Simulation summary

Calculations on the manganese interstitial (Mn_i) in Si-I (charge +1, spin 2, about C3v symmetry, nucleus: Si with 4 Si at 2.35 to 2.43 Å and 1 Mn at 2.40 Å, 2.4 Å from the atom with the most spin) with r2SCAN on HSE06 geometries (remark: the isotropic part lacks core polarization) yield an isotropic ²⁹Si hyperfine coupling a of 10.9 MHz and an axial ²⁹Si hyperfine coupling b (A∥ = a + 2b) of 1.59 MHz.
With DD-PBE0 on HSE06 geometries, we obtain for a silicon antisite on the carbon site (SiC) in 4H-SiC (4H polytype, charge +1, spin 1/2, on the quasi-cubic site of C, about C1 symmetry, nucleus: Si with 4 Si at 2.16 to 2.22 Å, part of the defect and with the most spin) (remark: the isotropic part lacks core polarization) an isotropic ²⁹Si hyperfine coupling a of -4.26 MHz and an axial ²⁹Si hyperfine coupling b (A∥ = a + 2b) of -40.5 MHz.
Calculations on a boron–carbon defect pair (BSi–CN) in beta-Si3N4 (charge -1, spin 1/2, on the N site with 3 Si at a mean 1.73 Å, about Cs symmetry, nucleus: Si with 3 N at 1.74 to 1.76 Å and 1 C at 1.82 Å, 1.82 Å from the atom with the most spin, mean of 2 alike) with PBEsol on HSE06 geometries (remark: the isotropic part lacks core polarization) yield an isotropic ²⁹Si hyperfine coupling a of 35.0 MHz and an axial ²⁹Si hyperfine coupling b (A∥ = a + 2b) of -2.13 MHz.